Calculations on the (10-10) surface of ScZrNi4Al2 (P-6m2) (ending in half a plane of Al over ScNi2 and, on the other side, ending in half a plane of Al over ZrNi2) with r²SCAN yield a surface energy averaged over both terminations of 2.13 J/m² and an average tensile surface stress (τ$_{11}$ + τ$_{22}$)/2 of 1.7 N/m.
With r²SCAN, we obtain for the (100) orthorhombic ordered Mg$_{0.25}$Zn$_{0.75}$O surface (Pmn2$_1$) (MgZnO$_2$ termination above Zn$_2$O$_2$ and, on the other side, Zn$_2$O$_2$ termination above MgZnO$_2$) a surface energy averaged over both terminations of 1.26 J/m², a filled surface-state level above E$_v$ of 0.19 eV and an average tensile surface stress (τ$_{11}$ + τ$_{22}$)/2 of -0.6 N/m.
With r²SCAN, we obtain for the (101) tetragonal intermetallic CrFe$_2$Rh surface (I4/mmm) (Cr termination above Fe and, on the other side, Fe termination above Rh) a surface energy averaged over both terminations of 2.27 J/m² and an average tensile surface stress (τ$_{11}$ + τ$_{22}$)/2 of 1.5 N/m.
Calculations on the (110) tetragonal AsMnO$_8$Y$_2$ surface (I-4m2) (2 O termination above YAs and, on the other side, 2 O termination above YMn) with r2SCAN+U yield a surface energy averaged over both terminations of 0.94 J/m², a filled surface-state level above E$_v$ of 0.37 eV and an average tensile surface stress (τ$_{11}$ + τ$_{22}$)/2 of 1.7 N/m.
With r²SCAN, we obtain for the (0001) surface of LaIr3B2 (P6/mmm) (ending in half a plane of Ir over LaB2) a surface energy averaged over both terminations of 1.79 J/m² and an average tensile surface stress (τ$_{11}$ + τ$_{22}$)/2 of -0.1 N/m.
With r²SCAN, we obtain for the (110) filled skutterudite Fe$_4$P$_{12}$Y surface (P termination above 2 P and, on the other side, 2 P termination above Fe$_2$P$_2$) a surface energy averaged over both terminations of 1.64 J/m² and an average tensile surface stress (τ$_{11}$ + τ$_{22}$)/2 of -0.3 N/m.
Calculations on the (100) surface of Pd5AlSi (P4/mmm) (ending in Pd3Si over Pd2Al and, on the other side, ending in Pd2Al over Pd3Si) with r²SCAN yield a surface energy averaged over both terminations of 1.63 J/m² and an average tensile surface stress (τ$_{11}$ + τ$_{22}$)/2 of 1.7 N/m.
Calculations on the (001) monoclinic chromium vanadium telluride Cr$_2$VTe$_4$ surface (C2/m) (a half layer of Cr termination above Te) with r²SCAN yield a surface energy averaged over both terminations of 0.74 J/m² and an average tensile surface stress (τ$_{11}$ + τ$_{22}$)/2 of 0.2 N/m.